Calculated properties

Q: What does GGA-PBEsol give for PbS2Se2Sn5Te2 in Amm2, orthorhombic (remark: doubtful: the gap is so narrow that the bands may be inverted)?
A: The hole mass (harmonic mean over directions) is 0.191 m_e.

Task: estimate the r2SCAN+rVV10 result for KTlGeCl6 in F-43m (remark: doubtful).
Answer: hole mass (harmonic mean over directions) 1.395 m_e